Computed values

transition-state theory on ωB97M-V//r2SCAN+rVV10 gives Mo(CO)6 adsorbed on chlorine-functionalized SiO2(101) in the α-cristobalite phase with 4.9 Cl per nm² (1.63 nm² periodic slab, gas held at 10 Pa) (remark: not checked against measurements) a log10 θ_eq of the intact molecule at 250 °C, neglecting reactions of -8.8. r2SCAN + T-matrix and Boltzmann transport predicts that the point defect Sn(Zn) in indium gallium zinc oxide (R3m, #160) (orientationally averaged, ordered configuration, 1×10²⁰ cm⁻³ defects in the +2 charge state, without scattering by free carriers) (remark: this method missed its lab check on dopants that give free carriers; the real, disordered material conducts heat much less well) has a κ_lat at room temperature with the defects modeled as pure mass disorder of 22.4 W/(m K).